Simulation summary

1. Sn2CdBi2 [I4/mmm]: PET-OMAD-S (machine-learned potential) V/N 29.3 Å³ per atom
2. TiCoAl2 [P4/mmm]: MACE-MPA-0 (machine-learned potential) bulk modulus B0 149 GPa
3. CoAg4Cu3 [P3m1]: PET-OMat-S (machine-learned potential) heat of formation 0.20 eV/atom
4. C6F8O4 [P-1]: HSE06+D3(BJ) V/N 13.2 Å³ per atom
5. GeH3Cl [Cmc2_1], -1% (001) biaxial strain: r²SCAN+D3(BJ) V/N 15.7 Å³ per atom
6. As4Se2S3 [C2/c], -1.2% [100] uniaxial strain: HSE06+D3(BJ) (remark: doubtful) k (589 nm) 0.257
7. TaVPd4Ni2 [C222]: PET-OMat-S (machine-learned potential) V/N 14.1 Å³ per atom
8. Zr3C [P6_322]: SevenNet-0 (machine-learned potential) elastic stiffness coefficient c44 44.03 GPa, ν (Hill average) 0.349, longitudinal sound velocity vl (polycrystalline) 5.039 km/s, transverse acoustic velocity vT in polycrystalline form 2.426 km/s, Debye temperature from elastic constants 303.3 K
9. LuMn6Se8 [Fm-3m], -1% [111] uniaxial strain: r2SCAN (remark: not the ground state) mean density of states in a window of roughly ±0.4 eV centred on EF 0.236 states/eV per atom, DOS spin polarization near EF 35.10 %, largest atomic spin magnetic moment 4.469 μ_B, E_strain 0.188 meV/atom, uniaxial stress (+ tensile, − compressive) -0.207 GPa
10. TeO2F2 [P4/mmm]: rSCAN calculated lowest direct bandgap 2.523 eV
11. Cs2RbScF6 [Fm-3m]: SOGGA heat of formation -3.28 eV/atom
12. Mn2Ir [C2/m]: LDA mean density of states in a window of roughly ±0.2 eV centred on EF 0.984 states/eV per atom
13. ordered VRhAs0.75P0.25 [Pm]: HISS magnetic moment per atom 0.77 μ_B/atom
14. HgFe [P4/mmm], at the lattice parameters of PtFe: WC mean density of states in a window of roughly ±0.4 eV centred on EF 1.621 states/eV per atom, largest atomic spin magnetic moment 1.975 μ_B
15. YSiNO2 [Imma]: HSE06 ρ_calc 5.730 g cm⁻³, mean NN distance 1.915 Å, a 5.071 Å, lattice constant b 7.225 Å, c lattice constant 5.156 Å, mean Y-site bond distance (CN = 5) 2.370 Å
16. ordered Fe3Sn0.5Ge0.5 [P4/mmm]: LAK mean density of states in a window of roughly ±0.2 eV centred on EF 0.360 states/eV per atom, DOS spin polarization near EF -19.00 %, largest atomic spin magnetic moment 2.861 μ_B